Simulation summary

- Cs2K3LiF6 [C2]: r²SCAN crystallographic density D<sub>x</sub> 3.406 g/cc, mean nearest-neighbour distance 2.363 Å, cell length a 6.315 Å, lattice parameter b 12.65 Å, lattice constant c 6.323 Å, lattice parameter β (conventional cell) 103.3 degrees
- SrGa<sub>2</sub>Si<sub>2</sub> [P-3m1]: r²SCAN crystallographic density D<sub>x</sub> 4.198 g/cc, mean nearest-neighbour distance 2.624 Å, cell length a 4.173 Å, lattice constant c 7.429 Å, average nearest-neighbor distance at the 12-coordinate Sr site 3.398 Å